Calculated properties

Q: What does DFT-r2SCAN give for Nb5Si3N [P63/mcm]?
A: The crystal density is 7.14 g/cc, the energy relative to competing phases is 3 meV per atom, the E_coh is 6.52 eV per atom and the DOS at E_F is 0.35 per eV per atom.